Computed values

breaking of the In-O bond in a cluster model of In₂O₃, In(OH)₂(H₂O)-OIn(OH)₂(H₂O), by HF with H₃O⁺ participation in the aqueous phase, 3 further explicit waters, etchant at 1 mol/L, its parts already together, a path on which the metal first binds the new group | ωB97M-V/SMD//B3LYP-D4 (remark: this method missed its lab check; a structure keeps a stray imaginary mode; the metal has fewer neighbors than in many solids, so may react far more easily than its film; the metal may hold too few waters; ωB97M-V's barriers on metals are below measured ones; forms with a further bridge, which can be much lower, were left out) | ΔG‡ at 25 °C (maximum rise in G from the reactants or any prior minimum): 51.1 kJ/mol | log10 of the pseudo-first-order Eyring rate constant per bond in s⁻¹ at 25 °C and 1 mol/L preassociated etchant: 3.8
Zr at the fcc Rh Σ5 (210)[001] symmetric tilt GB, most stable site, one solute atom per 0.81 nm² | DFT (r2SCAN) | d_min(Zr-Rh) at the Zr solute: 2.68 angstrom | Bader charge of the zirconium solute: 1.77 e | zirconium solute atomic volume from Voronoi analysis: 16.3 Å3
OH/H-terminated AlN(101̄0) (one OH on each top-layer Al, one H on each top-layer N), Si atom (bonded to 4 Cl, and to 2 O of the surface) of intact adsorbed SiCl4, coverage 1.08 per nm² | HSE06 ΔSCF on r2SCAN+rVV10 geometries (remark: not checked against measurements; the surface is metastable, as it has a lower form; at best metastable, as a reacted form is lower) | shift in Si 2p3/2 core ionisation energy relative to silicon attached to 4 Cl in SiCl₄ gas: -2.13 eV
CH adsorbed on Ir(111) with an N precoverage of 5.8 nm⁻², 1.03 nm² cell | rev-vdW-DF2 (remark: this method missed its lab check on clean surfaces) | formation energy with CH₄(g) and H₂(g) as reference states: 1.13 eV | ΔΔE_ads vs. clean surface (positive = weaker binding): 0.72 eV
amorphous In-Ga oxide (In:Ga = 1:1), O atom (bonded to 1 In and 2 Ga; 2.43 Å from the defect) at interstitial H (charge -1; as a hydroxyl; nearest metals Ga at 2.4 Å, In at 2.7 Å, In at 2.8 Å, Ga at 3.0 Å and Ga at 3.1 Å) | DFT (r2SCAN) (remark: such values missed their lab check; a learned potential made the glass; it may ionize in a larger cell; metals trap two of the electrons, and in HSE06 such forms are almost never as stable as charge +1) | ¹⁷O quadrupolar coupling constant C_Q: 4.14 MHz | quadrupolar asymmetry parameter η_Q: 0.27
a single Mo adatom on Al(111) with Ga in a quarter of its top layer | DFT (PBEsol) (remark: the same calculation in r2SCAN+rVV10 missed its lab check on metal adatoms; the adatom is metastable, as it's lower once it enters or rearranges the surface; functionals disagree on its spin; the added element's arrangement is assumed) | adsorption energy relative to the free atom (negative = bound): -3.941 eV
4H-SiC (P63mc), C on Si's site next to Ti on Si's site, 4H polytype, charge 0, on the Si site with 4 C at 1.88 to 1.89 Å, atom: C with 4 C at 1.63 to 1.69 Å, part of the defect | DFT (r2SCAN) | ground-state q_Bader(C): 0.10 e
Zn2SnO4 (P4122) with Mo on 6.25% of the Sn sites (7.7×10²⁰ cm⁻³), periodic array of neutral dopants, at the undoped r2SCAN lattice, no spin-orbit coupling | DFT (r2SCAN) (remark: not checked against measurements) | calculated undoped band-gap energy E_g0: 2.006 eV
C-type yttrium sesquioxide, substitutional Ca on the Y site, on the Y site with 6 O neighbours at a mean 2.28 Å, net spin 1 μB at charge 0 and 0 μB at charge -1 | DD-r2SCAN (remark: the same atoms are lower as another defect; such values missed their lab check) | vertical transition energy for radiative electron capture, initial charge state 0: 4.06 eV
a shorted capacitor of polar (Pca21) ZrO2 (001) between N-ended HfN(111) electrodes, 8 cation planes thick, rock-salt HfN strained to fit the film, abrupt single-domain model, polarization counted from cubic fluorite | RPBE on r2SCAN+rVV10 geometries (remark: the same calculation in r2SCAN+rVV10 missed its lab check; an electrode reconstructed; includes any change in the interface's bonding) | ΔΦ_B for electrons (P away from electrode − P toward electrode): -0.15 eV
bare α-quartz SiO2(0001), closed by siloxane bridges, C atom (bonded to 3 H and C; one of 2 alike) of intact adsorbed AlMe2(OiPr), coverage 0.70 per nm² | PBEsol ΔSCF on r2SCAN+rVV10 geometries (remark: its lab check passed, but had no case like this) | C 1s binding energy (referenced to the vacuum level of the adsorbate-free surface, calibrated to one measured line): 290.54 eV
gaseous CF3SF5, name: trifluoromethylsulfur pentafluoride | binary-encounter-Bethe (BEB) theory on G0W0 levels//ωB97X-D3(BJ) (remark: not checked against measurements) | total electron impact ionisation cross-section at 15 eV: 0.0273 Å² | total electron impact ionisation cross-section at 20 eV: 1.07 Å² | total electron impact ionisation cross-section at 30 eV: 4.80 Å² | total electron impact ionisation cross-section at 50 eV: 9.44 Å² | total electron impact ionisation cross-section at 70 eV: 11.6 Å² | total electron impact ionisation cross-section at 100 eV: 12.8 Å²
CuCl(110), ligand transfer Cl* + Sn(acac)2 → acac* + SnCl(acac), which hands acac to a top Cu atom (originally bonded to 3 Cl), 1.60 nm² cell | RPBE//r2SCAN+rVV10 (remark: not checked against measurements; the whole slab distorted, so it may not be the real surface) | adsorption energy before reaction (negative if bound): 0.23 eV | ΔE_rxn (separated reactants → adsorbed products, before desorption): 1.26 eV | ΔE_rxn (separated reactants → separated products, lowest-energy surface configuration found): 0.74 eV
amorphous InGaZnO₄ surface at a coverage of 6.9 OH per nm², C atom (bonded to 3 H and In; C-In 2.20 Å) of intact adsorbed (3-dimethylaminopropyl)dimethylindium, coverage 0.86 per nm² | HSE06 ΔSCF on r2SCAN+rVV10 geometries (remark: its lab check passed, but had no case like this; one small patch, and a learned potential made the glass; the surface is metastable, as it has a lower form; partly dissociated, with a bond stretched by over 18%; a bond of the surface opens) | C 1s binding energy (referenced to the vacuum level of the adsorbate-free surface, calibrated to one measured line): 288.39 eV
MoO₂Cl₂ on the SrO-terminated, hydroxylated tetragonal SrTiO₃(001) surface (3.3 nm⁻² OH bridging two Sr atoms, 3.3 nm⁻² lattice OH), coverage 0.83 per nm², intact | r2SCAN+rVV10 (remark: the real surface's reconstruction is left out; the surface is metastable, as it has a lower form; at best metastable, as a reacted form is lower in r2SCAN+rVV10) | d_min(Cl_ads-Sr_surf): 2.92 angstrom | d_min(O_ads-Sr_surf): 2.61 angstrom | d_min(Mo_ads-O_surf): 1.89 angstrom | largest Δr(Mo–Cl) upon adsorption: 0.370 angstrom | largest Δr(Mo–O) upon adsorption: 0.067 angstrom
HfZrO4 (Pc), N on O's site next to Sr on Hf's site, polar orthorhombic phase, Hf and Zr in alternate (001) planes, charge -1, on the O site with 2 Hf at 2.12 to 2.24 Å and 2 Zr at 2.15 to 2.26 Å, atom: Hf with 6 O at 2.00 to 2.25 Å and 1 N at 2.12 Å, 2.1 Å from the defect | PBEsol ΔSCF on r2SCAN geometries (remark: such values missed their lab check, which had only other elements; the frozen core may make Hf's shifts 10 to 20% too large) | ΔE_B(Hf 4f) relative to the perfect crystal: -0.45 eV